First-principles data

1. bare Au(111), surface Au atom (bonded to 9 Au, and to C of the adsorbate; 0.2 Å above the adsorbate-free surface's top heavy atom) beside the adsorbed product of the step AlMe3 → AlMe2* + Me*, coverage 0.86 per nm²: RPBE ΔSCF on r2SCAN+rVV10 geometries (remark: its lab check passed, but had no case like this; the real surface's full reconstruction is left out; the product may have lower forms) Au 4f7/2 binding energy (referenced to the Fermi level, calibrated to one measured line) 83.92 eV, ΔBE(Au 4f7/2) vs. the substrate peak -0.02 eV